{"formula": "C", "sg": "Fd-3m, No. 227", "case": "silicon-magnesium pair (Si_C–Mg_C), charge +1, spin 1/2, about Cs symmetry", "xc": "r2SCAN on HSE06 geometries", "remark": "probably depends on the cell's size", "net unpaired spin on all carbon atoms combined [electrons]": 0.98, "net unpaired spin on all magnesium atoms combined [electrons]": 0.02, "net unpaired spin on all silicon atoms combined [electrons]": 0.00}
{"formula": "4H-SiC", "case": "fluorine-carbon pair (F_C–C_Si), 4H polytype, charge +2, spin 1/2, on the hexagonal site of Si and the quasi-cubic site of C, about Cs symmetry", "xc": "DD-PBE0 on HSE06 geometries", "net unpaired spin on all carbon atoms combined [electrons]": 0.67, "net unpaired spin on all fluorine atoms combined [electrons]": 0.03, "net unpaired spin on all silicon atoms combined [electrons]": 0.30}
{"formula": "sinoite (Si2N2O)", "case": "phosphorus-carbon pair (P_Si–C_N), charge +1, spin 1/2, about C1 symmetry", "xc": "hybrid DFT (HSE06)", "net unpaired spin on all carbon atoms combined [electrons]": 0.78, "net unpaired spin on all nitrogen atoms combined [electrons]": 0.10, "net unpaired spin on all oxygen atoms combined [electrons]": 0.07, "net unpaired spin on all phosphorus atoms combined [electrons]": 0.02, "net unpaired spin on all silicon atoms combined [electrons]": 0.02}
{"formula": "HfO2", "sg": "Pca2_1, No. 29", "case": "carbon-carbon pair (C_O–C_O), charge +1, spin 1/2, on the O site with 4 Hf at a mean 2.18 Å and the O site with 4 Hf at a mean 2.18 Å, about C1 symmetry", "xc": "hybrid DFT (HSE06)", "remark": "the electron may be partly the host's own", "net unpaired spin on all carbon atoms combined [electrons]": 0.55, "net unpaired spin on all hafnium atoms combined [electrons]": 0.26, "net unpaired spin on all oxygen atoms combined [electrons]": 0.19}
{"formula": "baddeleyite (ZrO2)", "case": "magnesium-carbon pair (Mg_Zr–C_O), charge 0, spin 1, on the O site with 3 Zr at a mean 2.09 Å, about C1 symmetry", "xc": "DD-PBE0 on HSE06 geometries", "net unpaired spin on all carbon atoms combined [electrons]": 1.19, "net unpaired spin on all magnesium atoms combined [electrons]": 0.02, "net unpaired spin on all oxygen atoms combined [electrons]": 0.52, "net unpaired spin on all zirconium atoms combined [electrons]": 0.27}
{"formula": "ordered Hf0.5Zr0.5O2", "sg": "Pc, No. 7", "case": "strontium-carbon pair (Sr_Hf–C_O), polar orthorhombic phase, Hf and Zr in alternate (001) planes, charge +1, spin 1/2, on the O site with 2 Hf and 2 Zr at a mean 2.19 Å, about C1 symmetry", "xc": "hybrid DFT (HSE06)", "remark": "this charge is never the stable one", "net unpaired spin on all carbon atoms combined [electrons]": 0.56, "net unpaired spin on all hafnium atoms combined [electrons]": 0.06, "net unpaired spin on all oxygen atoms combined [electrons]": 0.27, "net unpaired spin on all strontium atoms combined [electrons]": 0.00, "net unpaired spin on all zirconium atoms combined [electrons]": 0.11}